PBE+D3 run on gahnite (zinc aluminate) (remark: of the electrons alone, at long wavelengths) finished: refractive index = 1.86, birefringence = 0.000; vs observed: refractive index = 1.78 (gahnite, at 589 nm)
r2SCAN+rVV10 with independent particles and HSE06's gap, at 589 nm run on Sr2CuO2Br2 (space group I4/mmm), on the r2SCAN+rVV10 structure finished: refractive index = 2.10, birefringence = 0.327